Calculated properties

titanium (Ti) (No. 194), H trapped at a vacancy / r²SCAN (remark: not checked against measurements) / log10 of the vacancy concentration per host atom required to trap 50% of the H at 100 °C -4.4 / log10 of the vacancy concentration per host atom required to trap 50% of the H at 400 °C -2.7 / log10 of the vacancy concentration per host atom required to trap 50% of the H at 800 °C -1.9
gaseous Be(OH)2, name: dihydroxoberyllium / ωB97X-D3(BJ) / zero point energy (ZPE) 0.759 eV / lowest harmonic frequency 209 cm-1 / highest ν_harm 4007 cm-1
the reaction Rh(CH2CHCH2)3* + O* → Rh(CH2CHCH2)2(CH2CHCH)* + OH* on Rh(111) / optB88-vdW//rev-vdW-DF2 (remark: this method puts whole depositions too far uphill) / ΔE of reaction with adsorbates at infinite separation -1.96 eV
gas-phase reaction Ti(SiMe3)Cl3 → TiCl3 + SiMe3 / a collision-limit estimate on r2SCAN-D4//PBE0-D3(BJ) (remark: not checked against measurements) / upper bound on log10(k∞/s⁻¹) at 200 °C -1.0 / upper bound on log10(k∞/s⁻¹) at 300 °C 2.5 / upper bound on log10(k∞/s⁻¹) at 400 °C 5.0
tantalum carbide (TaC) (No. 225), O_i diffusion, O2 pressure of 1 bar, dilute limit assumed, compound phases excluded / PBEsol + harmonic transition-state theory on rescaled r2SCAN geometries and vibrations (remark: not checked against measurements) / log10 P (permeability in atoms/m/s, T = 100 °C) -23.1 / log10 P (permeability in atoms/m/s, T = 400 °C) -4.9 / log10 P (permeability in atoms/m/s, T = 800 °C) 3.6
the gas-phase dissociative ionization e⁻ + WO2(NH2) → WO2⁺ + NH2 + 2 e⁻ / PBE0-D3(BJ)//ωB97X-D3(BJ) (remark: not checked against measurements) / thermochemical reaction threshold ΔE(0 K) 13.37 eV
gaseous RuO2(OH)2, name: dihydroxodioxoruthenium / ωB97M-V without VV10//ωB97X-D3(BJ) / permanent dipole moment (PDM) 2.08 D
bond scission in a free Ni(PH3) molecule yielding Ni and PH3 / r2SCAN-D4//ωB97X-D3(BJ) (remark: not checked against measurements; the double hybrid and the other functionals disagree; an electronic state is unsure) / dissociation energy at 0 K 1.19 eV
HfO2:Sn (polar orthorhombic, Pca2_1) with Sn on 6.25% of cation sites and 3.12% of O sites vacant, the vacancies uncompensated, all stresses relaxed to zero, one SQS model Hf30Sn2O62, homogeneous (not domain-wall) switching with polar and spacer layers swapped / r²SCAN (remark: not checked against measurements) / ΔE between final and initial polarization states, E_final − E_initial, with dopants kept on their original sites 41.2 meV per formula unit / ferroelectric polarization Ps along c, half of the total reversal 2P_s 46.3 μC cm⁻²
clean Si-Co-Si trilayer-terminated CoSi2(111) with adsorbed CO, 0.91 intact molecules per nm² / RPBE / closest bonding distance of adsorbate C to surface Co 1.76 Å
gaseous MnCp(OH)⁺, quintet, cation of: (cyclopentadienyl)(hydroxo)manganese / PBE0-D3(BJ)//ωB97X-D3(BJ) / quintet-to-triplet electronic energy change 0.58 eV
cleavage of the Si–Si bond in the Si cluster model SiF3-SiH3 by aqueous HF2⁻, 3 additional explicit water molecules, 1 M etchant, associative mechanism / LC-ωPBE-D3(BJ)/SMD//B3LYP-D4 (remark: this method missed its lab check; in ωB97M-V/SMD it lies below a neighboring minimum, so is no barrier from that side) / G(TS1) − G(separated reactants) for Si–F formation at 25 °C 21.1 kJ mol⁻¹